Simulation summary

We ran r2SCAN on r2SCAN+rVV10 geometries on the reaction Si-H + H2 → Si-H + H2 of one molecule with one Si-H bond in amorphous hydrogenated silicon-rich nitride (SiN:H) with 13 atomic percent hydrogen (simulation cell Si$_{52}$N$_{56}$H$_{16}$) (one representative scissile bond of 1.48 Å, first coordination shells: 1 H and 3 N around the attacked Si, 1 Si around the leaving H) (remark: the same calculation in r2SCAN+rVV10 missed its lab check on reaction energies; the glass is a bond-switching model; an exchange, so it measures only a rearrangement of the glass) and found that its reaction energy (from the free gas and the empty glass, with the by-product removed to the gas, negative if favourable) is 0.00 eV.